DFT results

## double perovskite ZrMgLa₂O₆
GGA-PBEsol results
formation energy from the elements: -3.37 eV atom⁻¹

## Nd₂Sb (I4/mmm)
r²SCAN+rVV10 results
formation energy from the elements: -1.04 eV atom⁻¹

## KSbP₂S₆ (P2₁2₁2₁)
r²SCAN+rVV10 results
formation energy from the elements: -0.57 eV atom⁻¹

## GaBeIr₂ (Fm3̄m)
r²SCAN results
formation energy from the elements: -0.53 eV atom⁻¹

## OsCaCs₂H₆ (Fm3̄m)
r²SCAN+rVV10 results
formation energy from the elements: -0.23 eV atom⁻¹

## Li₃Cl (P6₃/m)
r²SCAN results
formation energy from the elements: -0.72 eV atom⁻¹

## β-lithium aluminide (Fd3̄m)
r²SCAN results
formation energy from the elements: -0.19 eV atom⁻¹
experimental value: formation enthalpy -13 kcal/mol (298 K)

## MgPbLi₂S₄ (Pmn2₁)
r²SCAN results
formation energy from the elements: -1.07 eV atom⁻¹

## RbOH·H₂O (Cm)
r²SCAN results
formation energy from the elements: -1.28 eV atom⁻¹
experimental value: RbOH(H2O) (phase not stated): formation enthalpy -177.8 kcal/mol (298 K)

## CdHgSiTe₄ (I4̄)
r²SCAN+rVV10 results
formation energy from the elements: -0.24 eV atom⁻¹

## Cs5Au2Cl3 (P2/m)
r²SCAN+rVV10 results
formation energy from the elements: -1.52 eV atom⁻¹

## KNi2CoO6 (P-31m)
r²SCAN+U results
formation energy from the elements: -1.15 eV atom⁻¹

## Ag10Te4Br3 (Cmcm)
r²SCAN results
formation energy from the elements: -0.24 eV atom⁻¹

## Al₃CuMg₃Si₂ (P3m1)
r²SCAN results
formation energy from the elements: -0.09 eV atom⁻¹

## LaSbS (P4/nmm)
r²SCAN+rVV10 results
formation energy from the elements: -1.85 eV atom⁻¹

## Ac₂La₄B₂N₇ (C2/m)
LDA results
formation energy from the elements: -1.51 eV atom⁻¹